Simulation summary

According to r2SCAN meta-GGA, Lu2IrGe2 in C2/m, no. 12 has a bulk modulus of 115 GPa.

According to r2SCAN+rVV10, parkerite-type Pd3Bi2Se2 (non-spin-polarized) has a bulk modulus of 67 GPa.

At the r2SCAN+U level, nickel metasilicate in C2/c, no. 15 shows a bulk modulus of 125 GPa.

According to r2SCAN meta-GGA, Ga2SiO5 in P-1 has a bulk modulus of 171 GPa.

According to r2SCAN meta-GGA, ScAsS in P2_1/m, no. 11 has a bulk modulus of 96 GPa.

At the r2SCAN meta-GGA level, DyCu2Al in P6_3/mmc, no. 194 shows a bulk modulus of 95 GPa.

According to r2SCAN meta-GGA, BaBS3 in P1 has a bulk modulus of 27 GPa.

According to DFT (PBEsol), ScHf2Sb in P4_2/mmc, no. 131 has a bulk modulus of 104 GPa.

According to r2SCAN meta-GGA, ordered Mg0.75Zn0.25O in Pm-3m, no. 221 has a bulk modulus of 175 GPa.

At the r2SCAN meta-GGA level, Ag3ZnIn in P-1, no. 2 shows a bulk modulus of 85 GPa.

At the r2SCAN+U level, Ba2La4CuPtO10 in Cmmm, no. 65 shows a bulk modulus of 124 GPa.

According to r2SCAN+rVV10, Ti4MoTe4 in I4/m, no. 87 has a bulk modulus of 49 GPa.

At the r2SCAN+rVV10 level, sinnerite (Cu6As4S9) shows a bulk modulus of 69 GPa.

At the r2SCAN+D4 level, CuHg2BS4 in I-42m, no. 121 shows a bulk modulus of 81 GPa.

According to r2SCAN meta-GGA, NdMn6Ge6 in P6/mmm, no. 191 has a bulk modulus of 119 GPa.

According to r2SCAN+U, CaMg30FeO32 in P4/mmm, no. 123 has a bulk modulus of 164 GPa.